{"compound": "free-standing (101) slab of polar orthorhombic (Pca21) Hf0.5Zr0.5O2 with 8 cation layers", "system": "polar axis c, Hf and Zr in alternate planes, with 1 × (O²⁻ added on the positive face and O²⁻ taken off on the negative face) per 37 Å² cell", "method": "r²SCAN+rVV10", "remark": "not checked against measurements; includes the effect of the field from its faces' net charge; it may have no barrier to the lower form; only metastable", "excess energy per surface area (mean of both faces, relative to the crystal) [J/m²]": 2.317, "energy relative to the bulk monoclinic (P21/c) phase [meV per cation]": 703.9, "energy change from the bare film (per pair of charges put on the faces, negative if favorable) [eV]": 0.504, "energy above the lowest structure found for this film [meV per cation]": 63}
{"compound": "free-standing (011) slab of polar orthorhombic (Pca21) HfO2 with 8 cation layers", "system": "polarization along c, H2O adsorbed on both sides, 1 per side per 37 Å² surface cell", "method": "r²SCAN+rVV10", "remark": "not checked against measurements; includes the effect of the field from its faces' net charge", "excess energy per surface area (mean of both faces, relative to the crystal and free H2O at 0 K) [J/m²]": 1.238, "energy relative to the bulk monoclinic (P21/c) phase and free H2O at 0 K [meV per cation]": 403.4}
{"compound": "freestanding ZrO2 membrane with (101) faces and 2 cation layers, derived from the tetragonal P42/nmc polymorph", "system": "indices based on a 3.6 × 3.6 × 5.2 Å unit cell, F substituted for 4 O per 45 Å² on each face, 2 F per O removed", "method": "LDA on r²SCAN+rVV10 geometries", "remark": "not checked against measurements; the film left that phase as it relaxed, and what it became depends on the search; the phase may yet survive in DFT", "excess energy per surface area (mean of both faces, relative to the crystal and free HF and H2O at 0 K) [J/m²]": -1.242, "energy relative to the bulk monoclinic (P21/c) phase and free HF and H2O at 0 K [meV per cation]": -826.8, "energy change from the bare film (per O replaced by 2 F, taking up HF and giving off H2O, negative if favorable) [eV]": -1.848, "magnitude of the difference between its faces' vacuum levels [eV]": 0.00}